Relaxed structures from a DFT study of interstitial H near the interface of Si3N4 on GaN(1-100)

They can include metastable forms and reference structures, such as a clean host or a free molecule. Learned potentials proposed many of the starting structures, and made any amorphous part.

A periodic cell (Ga160H37N300Si100, charge -1), relaxed in HSE06:
597
Lattice="12.7344 10.3688 0 -12.7344 10.3688 0 -0.7444 -0.0573 24.4299" pbc="T T T"
H 7.703 9.911 0.001
Ga -8.05 12.797 0.448
Ga -4.95 12.971 0.448
Ga -1.781 2.441 0.52
N 4.563 4.47 0.53
Ga -1.794 12.812 0.53
Ga 4.702 12.81 0.465
Ga 7.795 12.966 0.453
N 4.562 14.851 0.533
Ga 1.472 2.52 0.646
N -11.306 9.59 0.622
N -1.905 4.46 0.748
N 1.302 4.499 0.702
N -5.041 4.612 0.702
N -1.88 9.695 0.693
N 1.449 9.703 0.663
N 10.846 9.687 0.691
Ga 1.47 12.908 0.668
N -5.046 14.985 0.691
N 1.297 14.955 0.699
Ga 1.358 7.719 0.791
N -1.909 14.828 0.754
Ga -8.174 7.749 0.93
Ga -1.866 7.72 0.908
Ga 4.544 7.745 0.901
N -7.994 9.686 0.851
N 4.746 9.696 0.854
Ga 1.282 18.047 0.92
Ga -1.901 18.093 0.932
Ga -5.006 7.713 0.962
Ga 7.71 7.718 0.965
N -4.96 9.652 0.98
N 7.775 9.656 0.986
Ga 12.544 10.329 1.516
Ga -0.177 10.356 1.526
N -3.397 12.32 1.542
N 9.348 12.321 1.54
N -0.193 1.904 1.554
Ga 2.937 5.129 1.558
Ga -9.7 10.333 1.631
Ga 3.047 10.361 1.646
N -9.63 12.282 1.593
N -0.195 12.313 1.565
N 3.11 12.326 1.606
N -6.478 12.359 1.575
N 6.268 12.365 1.593
Ga 2.957 15.505 1.581
Ga -3.444 5.142 1.735
Ga 6.094 5.132 1.673
Ga -0.254 5.156 1.656
Ga -3.371 10.38 1.732
Ga 9.361 10.384 1.732
Ga -3.463 15.51 1.735
Ga -0.293 15.51 1.693
Ga 6.11 15.502 1.688
N -6.621 7.068 1.84
N -0.25 7.131 1.785
N 2.924 7.079 1.764
N 6.097 7.069 1.827
Ga -6.51 10.424 1.787
Ga 6.225 10.424 1.797
N 2.921 17.454 1.758
N -3.428 7.082 1.868
N -3.454 17.448 1.881
N -0.321 17.468 1.85
Ga -0.208 2.551 3.418
Ga 3.024 2.561 3.432
N 2.974 4.512 3.439
N -0.202 9.731 3.427
Ga -6.552 12.944 3.448
Ga -3.394 12.928 3.441
Ga -0.211 12.917 3.439
Ga 9.346 12.929 3.439
N 2.974 14.891 3.449
N -0.205 20.085 3.425
N -3.425 4.501 3.546
N -0.239 4.505 3.496
N -9.754 9.699 3.473
N 2.989 9.708 3.483
Ga 3.03 12.936 3.451
Ga 6.19 12.944 3.461
N -6.604 14.883 3.505
N -3.429 14.868 3.546
N -0.241 14.869 3.518
N 6.132 14.885 3.514
Ga 2.942 7.737 3.558
Ga -6.597 7.755 3.619
Ga -3.408 7.756 3.637
Ga -0.227 7.767 3.574
Ga 6.125 7.753 3.61
Ga 9.311 7.756 3.647
N -6.564 9.718 3.584
N -3.374 9.72 3.553
N 6.173 9.718 3.593
N 9.361 9.719 3.554
Ga -0.256 18.129 3.62
Ga 2.943 18.106 3.571
N -1.791 1.933 4.389
N 1.401 1.935 4.363
Ga -1.812 5.149 4.446
Ga 1.376 5.144 4.391
Ga 4.534 5.158 4.422
Ga -1.765 10.35 4.421
Ga -11.356 10.351 4.376
Ga -8.18 10.353 4.437
Ga 1.385 10.352 4.379
Ga 4.558 10.352 4.446
Ga 10.968 10.352 4.421
N -8.141 12.303 4.407
N -4.972 12.306 4.41
N -1.797 12.301 4.395
N 1.404 12.308 4.372
N 4.599 12.306 4.418
N 7.771 12.306 4.416
Ga 1.373 15.513 4.407
Ga 4.54 15.528 4.433
Ga -5.01 5.158 4.46
N -8.204 7.112 4.496
N -5.01 7.11 4.523
N -1.808 7.107 4.509
N 1.359 7.104 4.478
N 4.527 7.111 4.498
N 7.71 7.109 4.527
Ga -4.968 10.358 4.466
Ga 7.769 10.357 4.471
Ga -5.02 15.526 4.457
Ga -1.826 15.514 4.46
N -1.833 17.47 4.535
N 1.356 17.471 4.484
Ga 1.389 2.563 6.226
N 1.384 4.516 6.249
N -11.357 9.705 6.228
N 1.38 9.706 6.231
Ga 1.39 12.93 6.236
Ga -1.794 2.559 6.251
N -5.007 4.518 6.292
N -1.817 4.51 6.288
N 4.555 4.525 6.27
Ga -1.814 7.741 6.326
Ga 1.368 7.744 6.295
Ga -8.189 7.756 6.318
Ga -5.005 7.752 6.337
Ga 4.543 7.754 6.317
Ga 7.721 7.751 6.34
N -8.187 9.713 6.268
N -4.979 9.708 6.283
N -1.779 9.701 6.262
N 4.55 9.712 6.277
N 7.757 9.707 6.288
N 10.955 9.702 6.264
Ga -8.16 12.943 6.255
Ga -4.983 12.939 6.265
Ga -1.798 12.925 6.257
Ga 4.577 12.942 6.264
Ga 7.756 12.939 6.269
N -5.01 14.887 6.291
N -1.822 14.876 6.298
N 1.383 14.884 6.259
N 4.556 14.894 6.276
Ga -1.827 18.111 6.344
Ga 1.366 18.114 6.303
N -0.193 1.922 7.184
Ga -3.414 5.144 7.219
Ga -0.209 5.137 7.189
Ga 2.967 5.157 7.199
Ga 6.138 5.162 7.221
N -6.601 7.117 7.242
N -3.416 7.099 7.237
N -0.219 7.094 7.218
N 2.952 7.112 7.224
N 6.129 7.117 7.249
Ga -12.925 10.336 7.186
Ga -3.376 10.339 7.17
Ga -0.19 10.334 7.186
Ga 2.954 10.348 7.178
Ga 9.358 10.34 7.174
Ga -9.782 10.351 7.173
Ga -6.583 10.358 7.162
Ga 6.153 10.357 7.169
N -9.759 12.306 7.182
N -6.576 12.313 7.207
N -3.387 12.294 7.194
N -0.195 12.29 7.188
N 2.977 12.306 7.188
N 6.163 12.313 7.212
N 9.352 12.296 7.194
Ga -3.422 15.512 7.225
Ga -0.214 15.506 7.196
Ga 2.967 15.525 7.205
Ga 6.143 15.531 7.222
N -3.427 17.466 7.248
N -0.223 17.463 7.221
N 2.954 17.48 7.222
Ga -0.188 2.536 9.045
Ga -3.385 2.553 9.048
N -0.207 4.488 9.029
Ga -0.238 7.725 9.041
Ga -9.78 7.756 9.045
Ga 2.954 7.755 9.047
N -9.773 9.713 9.008
N -6.581 9.727 8.974
N -3.387 9.681 8.982
N -0.179 9.682 9.025
N 2.963 9.713 9.013
N 6.154 9.726 8.981
N 9.346 9.682 8.986
Ga -3.388 12.922 9.048
Ga -0.19 12.903 9.049
Ga -9.751 12.954 9.029
Ga 2.984 12.952 9.035
N -0.209 14.856 9.034
Ga -0.242 18.094 9.044
N -0.181 20.052 9.025
N -3.437 4.502 9.062
N 2.986 4.534 9.05
Ga -3.442 7.725 9.071
Ga -6.598 7.77 9.073
Ga 6.133 7.769 9.079
Ga -6.57 12.963 9.063
Ga 6.166 12.961 9.067
N -6.589 14.906 9.062
N -3.441 14.87 9.066
N 2.985 14.902 9.054
N 6.148 14.906 9.062
Ga -3.449 18.095 9.079
Ga -1.819 5.094 9.947
N -1.838 7.048 9.94
Ga -1.796 10.288 9.908
Ga 10.937 10.289 9.911
Ga -8.166 10.402 9.868
Ga -4.976 10.351 9.87
Ga 4.569 10.4 9.875
Ga 7.758 10.351 9.877
N -1.843 17.417 9.941
N 1.353 17.462 9.947
N -1.783 1.876 9.969
N 1.421 1.91 9.99
Ga 1.38 5.133 9.961
Ga -5.021 5.155 10.041
Ga 4.576 5.176 10.017
N -8.198 7.128 9.981
N -5.035 7.107 10.034
N 1.354 7.094 9.951
N 4.534 7.13 9.99
N 7.694 7.107 10.044
Ga -11.335 10.323 9.99
Ga 1.399 10.321 9.993
N -1.785 12.245 9.97
N -4.972 12.315 9.995
N 1.42 12.277 9.994
N 7.765 12.315 9.998
N -8.179 12.362 10.006
N 4.557 12.361 10.01
Ga -5.026 15.524 10.046
Ga -1.823 15.463 9.95
Ga 1.378 15.501 9.963
Ga 4.578 15.544 10.014
N -4.974 9.684 11.636
N 7.758 9.684 11.644
N -8.119 9.779 11.64
N 4.616 9.779 11.648
N -1.785 9.585 11.689
N 10.947 9.585 11.692
Ga -1.759 2.457 11.827
Ga 1.461 2.524 11.835
N -1.831 4.399 11.752
N 1.408 4.469 11.784
Ga -1.897 7.641 11.764
Ga 1.3 7.733 11.759
Ga -8.247 7.823 11.782
Ga 4.486 7.822 11.794
Ga -1.76 12.825 11.828
Ga 1.459 12.891 11.838
N -1.835 14.767 11.754
N 1.405 14.836 11.786
Ga -1.904 18.01 11.765
Ga 1.295 18.102 11.753
N -5.074 4.547 11.905
N 4.609 4.618 11.886
Ga -5.078 7.761 11.893
Ga 7.65 7.761 11.903
N -11.3 9.692 11.853
N 1.435 9.691 11.856
Ga -8.168 13.04 11.872
Ga -4.936 12.964 11.859
Ga 4.567 13.037 11.875
Ga 7.8 12.962 11.86
N -5.079 14.916 11.91
N 4.61 14.985 11.881
Ga -6.507 10.413 12.541
N -0.298 6.959 12.639
Ga -3.373 10.144 12.619
Ga 9.36 10.143 12.625
Ga 6.226 10.411 12.554
N -6.561 12.334 12.646
N -0.303 17.327 12.632
N -0.095 1.852 12.749
Ga -0.234 4.96 12.709
N 2.855 7.1 12.716
Ga -12.961 10.246 12.748
Ga -0.227 10.244 12.749
N 6.175 12.333 12.65
Ga -0.236 15.327 12.711
N 2.856 17.467 12.699
Ga -3.401 4.957 12.788
Ga 2.944 5.165 12.768
N -3.462 6.94 12.763
Ga -9.595 10.334 12.764
Ga 3.137 10.331 12.769
N -3.352 12.104 12.788
N 9.384 12.103 12.789
N -0.096 12.219 12.753
Ga -3.404 15.325 12.791
Ga 2.945 15.532 12.763
N -3.467 17.307 12.771
N -6.731 7.369 12.93
N 6 7.37 12.947
Ga -6.614 5.299 13.041
N -9.699 12.298 12.979
N 3.033 12.295 12.982
Ga 6.116 5.301 13.054
H -6.569 12.509 13.65
H 6.168 12.513 13.654
N -8.888 9.16 14.132
N 3.843 9.165 14.142
H -0.766 9.875 14.14
H -0.761 20.245 14.141
Si -10.062 7.977 14.224
Si 2.672 7.98 14.243
N -3.769 9.194 14.201
N 8.962 9.193 14.208
Si -0.294 7.414 14.307
Si -7.276 8.549 14.349
Si -0.3 17.784 14.298
N -3.433 3.879 14.369
N -0.305 4.046 14.351
N 3.166 4.349 14.42
Si -3.456 7.537 14.442
Si 5.452 8.553 14.372
N -6.36 9.965 14.366
N 6.373 9.966 14.38
N -3.441 14.248 14.372
N -0.317 14.409 14.351
N 3.17 14.713 14.413
Si -3.15 2.19 14.51
Si -0.102 2.384 14.457
Si -3.154 12.559 14.509
Si -0.106 12.75 14.461
Si -3.462 17.905 14.45
N 1.057 8.447 14.62
N 1.059 18.809 14.609
Si -9.825 13.034 14.652
Si 2.907 13.031 14.654
N -1.853 7.503 14.962
N -6.728 15.376 15.004
N 6.017 15.364 14.988
N -1.856 17.87 14.962
N -1.564 1.777 15.116
N -1.569 12.143 15.119
Si -4.854 10.036 15.181
Si 7.882 10.037 15.193
N 1.401 2.139 15.39
N 0.291 6.288 15.437
N 1.398 12.513 15.399
N 0.286 16.649 15.416
Si 4.466 4.429 15.541
N -4.314 6.316 15.483
Si 4.475 14.791 15.526
N -4.326 16.687 15.499
H -1.557 0.864 15.552
H -1.564 11.229 15.552
N -4.149 11.592 15.623
N 8.59 11.594 15.627
N 2.876 7.167 15.715
N -7.16 7.572 15.747
N 2.878 17.513 15.684
N 5.562 7.584 15.778
N -8.47 13.027 15.81
N 4.264 13.025 15.811
Si -3.553 4.68 15.854
Si -0.358 4.82 15.855
H -1.798 7.27 15.946
Si -3.568 15.047 15.858
Si -0.373 15.191 15.851
H -1.796 17.647 15.948
Si -5.976 6.303 16.03
Si 6.744 6.31 16.052
Si 1.27 7.455 16.111
Si 1.275 17.806 16.089
N -1.958 4.857 16.509
N -5.039 9.034 16.536
H -5.425 13.896 16.499
H 7.329 13.884 16.465
N -1.969 15.222 16.512
N 7.699 9.04 16.552
Si -8.539 7.115 16.688
Si 4.184 7.122 16.733
H -6.013 8.786 16.671
H 6.725 8.79 16.685
N -4.476 3.554 16.878
N -10.518 10.462 16.889
N 2.216 10.48 16.923
N -4.483 13.92 16.884
N 4.249 5.374 17.003
N 4.263 15.743 16.983
Si 1.609 1.74 17.135
H 1.576 4.843 17.124
Si 1.608 12.125 17.149
H 1.565 15.235 17.119
N 0.638 4.473 17.231
N 0.626 14.87 17.235
Si -4.087 12.243 17.294
Si 8.655 12.247 17.297
Si -8.32 12.608 17.475
Si 4.407 12.615 17.479
N 0.783 8.031 17.583
H -2.832 9.768 17.59
H 9.899 9.775 17.608
N 0.788 18.375 17.563
N -6.126 6.255 17.886
N 6.583 6.264 17.916
Si -4.21 9.458 17.945
Si -11.705 9.707 17.851
Si 1.027 9.728 17.885
N -0.699 20.295 17.937
Si 8.521 9.468 17.965
N -0.703 9.954 17.95
N -7.956 10.967 18.028
N 4.764 10.98 18.043
Si -1.87 5.339 18.123
N -8.894 8.101 18.07
N 3.819 8.093 18.127
Si -9.314 9.844 18.095
Si 3.417 9.843 18.131
N -9.897 12.862 18.137
N 2.833 12.903 18.142
Si -1.887 15.707 18.124
N -7.112 13.662 18.223
N 5.614 13.663 18.233
Si 5.37 15.461 18.247
N 0.227 1.969 18.263
N -2.634 2.101 18.282
Si 5.346 5.094 18.278
N -1.831 7.034 18.309
N -5.005 11.026 18.29
N 7.728 11.042 18.296
N 0.227 12.371 18.275
N -2.645 12.479 18.283
N -1.845 17.4 18.308
Si -0.665 8.22 18.482
Si -0.658 18.567 18.468
Si -1.242 1.021 18.715
Si 0.364 3.668 18.725
Si -1.242 11.419 18.72
Si 0.358 14.071 18.727
H 2.314 6.181 18.895
H 2.341 16.561 18.86
N -3.399 5.126 18.971
N -4.283 8.067 18.955
N 8.447 8.076 18.979
Si -6.53 10.636 19.022
Si 6.201 10.662 19.027
N -3.413 15.498 18.975
N -1.161 4.213 19.225
N -10.654 9.84 19.228
N -1.174 14.587 19.237
Si -5.885 7.502 19.275
Si 6.843 7.518 19.287
N 2.077 9.859 19.265
Si -2.765 3.513 19.41
Si -3.202 6.834 19.387
N -6.704 8.997 19.397
N 6.033 9.023 19.388
Si -2.787 13.885 19.413
Si -3.211 17.204 19.4
Si 3.424 17.375 19.407
Si 3.376 6.996 19.483
N 4.734 5.838 19.747
N 4.774 16.235 19.702
Si 2.752 2.843 19.866
N 1.563 4.114 19.905
H -5.229 4.356 19.886
Si -6.918 13.13 19.887
Si 5.788 13.15 19.904
Si 2.747 13.271 19.862
N 1.558 14.556 19.913
H -5.235 14.754 19.919
N -0.163 8.39 20.086
H -7.396 8.929 20.137
H 5.35 8.952 20.136
N -0.14 18.713 20.072
N 11.003 10.758 20.348
N -1.689 10.839 20.375
Si -11.252 8.925 20.515
Si 1.471 8.931 20.545
N -6.694 11.535 20.503
N 6.02 11.561 20.511
N -8.411 13.589 20.468
N 4.305 13.655 20.493
N -5.773 14.197 20.584
N 6.952 14.22 20.58
N -9.908 7.838 20.807
N -3.289 2.82 20.925
N 2.758 7.817 20.876
N -3.29 13.2 20.936
H -0.667 3.359 20.994
N -2.778 6.883 21.007
N -5.856 7.227 21.004
N 6.872 7.244 21.012
N -10.58 12.151 21.045
N 2.089 12.202 20.996
H -0.689 13.74 20.951
N -2.749 17.255 21.01
Si 4.726 4.743 21.127
Si 4.777 15.182 21.109
H -2.092 6.157 21.229
Si -0.872 9.514 21.183
H -2.035 16.554 21.218
Si -0.873 19.837 21.166
H -5.695 6.274 21.292
H 6.603 6.329 21.328
H 2.693 11.467 21.332
N -0.624 2.443 21.415
Si -2.126 1.671 21.524
Si 1.7 4.898 21.475
H -9.852 11.632 21.519
Si 1.741 15.372 21.459
Si -2.12 12.086 21.564
N -0.654 12.929 21.557
N -12.053 9.758 21.804
N 0.674 9.774 21.842
N 3.299 5.041 21.915
Si -4.718 13.605 21.878
Si 8.023 13.608 21.869
N 3.345 15.607 21.868
Si 0.929 2.272 22.136
Si 0.941 12.719 22.148
N 1.077 6.295 22.252
Si -6.847 11.378 22.292
Si 5.91 11.404 22.308
H -1.299 3.8 22.426
Si -2.971 7.821 22.386
Si -5.806 8.267 22.445
Si 6.938 8.29 22.447
N 1.156 16.777 22.358
Si -2.963 18.185 22.391
N -1.779 9.053 22.531
H -1.168 14.292 22.475
Si 2.623 17.819 22.496
N -1.751 19.4 22.545
Si 2.388 7.502 22.614
N 8.521 9.032 22.637
N 1.109 3.857 22.663
N -4.233 9.03 22.658
N -6.999 9.589 22.666
N 5.771 9.628 22.687
N 1.206 14.314 22.653
N 5.565 15.216 22.685
N -7.173 15.258 22.672
N -4.318 4.609 22.848
N -1.378 4.737 22.799
N -5.625 12.476 22.907
N 7.144 12.484 22.907
N -4.295 14.97 22.86
N -1.287 15.232 22.872
N 2.735 9.322 23.046
N -10.051 9.176 23.104
N -2.603 11.69 23.199
N 10.147 11.677 23.18
N -8.308 11.622 23.296
N 4.48 11.674 23.329
Si 0.217 5.179 23.389
Si 4.025 5.303 23.419
Si -2.908 10.019 23.39
Si 9.843 10.012 23.382
Si -11.531 10.056 23.381
Si 1.242 10.126 23.402
Si 0.326 15.584 23.431
Si 4.064 15.665 23.43
Si -5.758 5.332 23.523
Si -8.555 9.92 23.527
Si 4.208 9.976 23.531
Si -5.751 15.717 23.51
N 0.988 1.353 23.561
Si -2.814 5.137 23.568
N -5.857 7.029 23.648
N 6.876 7.047 23.647
N 1.008 11.801 23.559
Si -2.794 15.524 23.583
N -2.859 6.803 23.719
N -8.996 6.926 23.681
N 3.638 6.918 23.654
H 1.203 7.771 23.719
N -2.871 17.184 23.741
H -0.272 6.447 24.134
H -0.002 17.177 24.092
H -5.76 9.849 24.425
